## Ti2V3CrB2C4 in Amm2, #38
DFT-PBEsol results
V/N: 9 Å^3/atom

## Ba3GeNb32O56 in Pm
DFT-r2SCAN results
V/N: 12 Å^3/atom

## Zr3Pb2C2 in P-3m1
DFT-r2SCAN results
V/N: 19 Å^3/atom

## Hf20TlC16Sb8 in P-3m1, #164
r²SCAN+rVV10 results
V/N: 17 Å^3/atom

## GdIn3Ga8F36 in P3, #143
DFT-r2SCAN results
V/N: 13 Å^3/atom

## Sr6Ge2V3O16 in I4/mmm, #139
DFT-r2SCAN results
V/N: 12 Å^3/atom

## ordered Hf0.5Zr0.5GeO4 in I-4, #82
DFT-PBEsol results
V/N: 10 Å^3/atom

## HfGaAlGe in I-4m2, #119
DFT-r2SCAN results
V/N: 17 Å^3/atom

## Rb2MgZn2Si2H10 in C2/m, #12
DFT-r2SCAN results
V/N: 16 Å^3/atom

## Ir2Ga2Ge in Pbcn, #60
DFT-r2SCAN results
V/N: 15 Å^3/atom

## MgZn3O4 in Pmc21
r²SCANh results
V/N: 12 Å^3/atom

## ordered Mg0.75Zn0.25Te in I-42m, #121
DFT-HSE06 results
V/N: 33 Å^3/atom